First-principles data

Crystal; Space group; Case; Theory; Remark; Result; measured
lead(II) telluride (PbTe); Cmcm; Bi atom occupying a Te lattice site (Bi_{Te}), 1 out of 16; vdW-DF-cx; doubtful: it includes the strain energy of another functional's geometry; energy of substitution 1.25 eV; -
FeRh2Co; I-4m2; -; DFT-PBEsol; -; lowest Γ-point phonon frequency excluding acoustic modes (imaginary reported as negative) 175.5 cm-1; -
pyrite-type GeN2; -; Br atom occupying a Ge lattice site (Br_{Ge}), 1 out of 8; DFT-HSE06; -; "calculated energy of the lowest unoccupied state relative to the highest occupied state 0.732 eV; M_tot per cell 1 Bohr magnetons; largest on-site spin moment 0.269 Bohr magnetons"; -
HgBeS2; Pmn21; -; DFT-r2SCAN; -; atomic volume 19.4 Å^3/atom; -
AgCu8In3; Cm; -; DFT-PBEsol; -; mean density of states in a window of roughly ±0.4 eV centred on E_F 0.370 states/eV per atom; -
Sn4Zn2Sr3; C2/m; -; DFT-r2SCAN; -; "length of lattice vector a 12.12 Å; lattice parameter b 4.710 Å; c 9.146 Å; mass per unit volume 5.643 g/cc; ⟨d_NN⟩ 2.931 Å; lattice parameter β (conventional cell) 101.8 degrees"; -
AlAg4; I4/m; -; DFT-r2SCAN; -; atomic volume 16.8 Å^3/atom; -
Ag2AuGeSe4; I-4; -; DFT-PBEsol; -; mean density of states in a window of roughly ±0.4 eV centred on E_F 0.475 states/eV per atom; -
ZnAgYLa; P4mm; (110) surface plane, film thickness 10.2 Å; DFT-HSE06; -; calculated band-gap energy 0.00 eV; -
ZnP2O4H4; Pmma; neutral H vacancy (V_{H}) (site 1 of 2), 44-atom simulation cell; r2SCAN+D3(BJ)-ATM; -; "M_tot per cell 1 Bohr magnetons; largest on-site spin moment 0.109 Bohr magnetons"; -
Cu5Pt2Ge; Pbam; -; DFT-HSE06; -; mean density of states in a window of roughly ±0.4 eV centred on E_F 0.244 states/eV per atom; -
Zr5TaSb2; C2/c; neutral Ta-on-Zr antisite (6-fold site), 32-atom cell; r2SCAN+SOC; -; mean density of states in a window of roughly ±0.4 eV centred on E_F 0.760 states/eV per atom; -
TaZr2Si2; P4/mbm; (100) surface plane, film thickness 10.2 Å; TM; -; calculated band-gap energy 0.00 eV; -
SnLa2O; P4/nmm; -; DFT-PBEsol; -; atomic volume 25.7 Å^3/atom; -
PdRh2MgB; P4/mmm; neutral B-on-Pd antisite (B_{Pd}), 30-atom host supercell, chemical potentials taken from the elemental phases; r2SCAN+SOC; doubtful: it includes the strain energy of another functional's geometry; formation energy E_f 0.22 eV; -
NiIrScMg; F-43m; (110) surface plane, film thickness 11.0 Å; PET-OMat-S (machine-learned potential); -; E_surf 1.47 J/m^2; -
anatase TiO2; I41/amd; Y substituting for Ti, 1 in 18; vdW-DF-cx; -; "calculated widest DOS gap near the Fermi level E_F 2.041 eV; calculated energy of the lowest unoccupied state relative to the highest occupied state 0.053 eV"; undoped TiO2 (anatase, I41/amd): band gap 3.3 eV (approximate value)
Al3Rh2Fe; P4/mmm; (110) surface plane, film thickness 8.3 Å; DFT-PBEsol; -; "mean density of states in a window of roughly ±0.2 eV centred on E_F 0.723 states/eV per atom; degree of spin polarisation around E_F -58.44 %; largest on-site spin moment 2.020 Bohr magnetons"; -
Cu3Au4; I4/mmm; neutral Au-on-Cu antisite (Au_{Cu}) (13-fold site), 35-atom simulation cell; DFT-PBEsol; -; mean density of states in a window of roughly ±0.4 eV centred on E_F 0.294 states/eV per atom; -
Sn3Ge2Si7; Cm; Ga atom occupying a Ge lattice site (Ga_{Ge}) (next to 4 Si), 1 out of 6; r2SCAN+SOC; -; mean density of states in a window of roughly ±0.4 eV centred on E_F 0.073 states/eV per atom; -
SnNbY; P4/nmm; (100) surface plane, film thickness 6.2 Å; r2SCAN+rVV10; -; E_vac − E_F 3.80 eV; -
Sn2CdO2Br2; C2/m; nanosheet, 1 monolayer; HSE12s; -; ionization potential 6.45 eV; -
AgAu6V; P4/mmm; neutral Au vacancy (Vac_{Au}) (next to 4 Ag and 8 Au), 32-atom host supercell, chemical potentials taken from the elemental phases; r2SCAN+rVV10; doubtful: it includes the strain energy of another functional's geometry; formation energy E_f 0.75 eV; -
CrPd3Au2; C2/m; Mo substituting for Cr, 1 in 6; DFT-r2SCAN; "not the ground state; doubtful"; "mean density of states in a window of roughly ±0.4 eV centred on E_F 0.681 states/eV per atom; degree of spin polarisation around E_F 30.55 %; M_tot per cell 17.44 Bohr magnetons; largest on-site spin moment 3.475 Bohr magnetons"; -
ordered RhAs0.5Sb0.5; P21/c; (001) surface plane, film thickness 5.8 Å; DFT-HSE06; -; calculated band-gap energy 0.00 eV; -
Nb2MoGa2; P4/mbm; (100) surface, 6.7 Å film; DFT-PBEsol; -; E_vac − E_F 4.33 eV; -
CdZnCu2Pt4Sc8; P2/m; -; rev-vdW-DF2; doubtful: it includes the strain energy of another functional's geometry; Sc4Pt2CuZn–Sc4Pt2CuCd mixing energy (R-3m endmembers as reference) 1.136 meV atom⁻¹; -
ScLa2; -; (110) thin film, thickness ≈ 10 Å, Y substituted for the outermost La; DFT-HSE06; -; calculated band-gap energy 0.00 eV; -
ZrY3O; Pm-3m; neutral O vacancy (V_{O}), 40-atom simulation cell; DFT-r2SCAN; -; mean density of states in a window of roughly ±0.4 eV centred on E_F 1.140 states/eV per atom; -
Al9CoMoNb; P312; Ga atom occupying an Al lattice site (Ga_{Al}) (site 3 of 4), 1 out of 27; DFT (LDA); -; mean density of states in a window of roughly ±0.4 eV centred on E_F 0.674 states/eV per atom; -
BeK4As2; R-3m; neutral Be-on-As antisite (Be_{As}), 49-atom simulation cell; DFT-r2SCAN; -; "average outward displacement of the defect's nearest neighbors 0.026 Å; maximum atomic displacement in the host lattice 0.090 Å"; -
MnLiSb; P4/nmm; neutral H interstitial (H_{i}), 24-atom simulation cell; PBEsol+DMFT; -; "largest paramagnetic-state d-shell local moment at long times 4.736 Bohr magnetons; highest instantaneous on-site magnetic moment of the d electrons 4.764 Bohr magnetons"; -